We ran r²SCAN+rVV10 on HfAgNiCu (Pmmm) and found that its D(E) averaged from about 0.2 eV below to about 0.2 eV above E_F is 0.559 states/eV per atom and its ⟨v_F⟩ is 4.804 10⁵ m/s.